Simulation summary

Within HSE, NaB6C (Amm2) (+3% biaxial strain in the (001) plane) is found to have a calculated lowest direct bandgap of 2.437 eV, a hole effective mass (harmonic mean over directions) of 0.418 m_e, a strain energy of 19.87 meV per atom and a mean in-plane normal stress in the tension-positive convention of 12.78 GPa. Within EV93, GeSb4S7 (P-3m1) is found to have an average electron effective mass of 0.27 m_e. CsCrTe2 (R3m) was studied in DFT-LDA, where its hole effective mass (harmonic mean over directions) equals 0.257 m_e, its largest single-site spin moment (m_max) equals 2.797 Bohr magnetons, its E_MAE (easy axis > 0) equals 0.066 meV per atom, its MAE density (easy axis if positive) equals 0.356 MJ/m³ and its orbital part of the moment on the most strongly magnetic element equals 0.049 Bohr magnetons. RhPt2Cu4Ni (I4/mmm) (-1% biaxial strain in the (001) plane) was studied in HSE, where its calculated band gap equals 0.0 eV.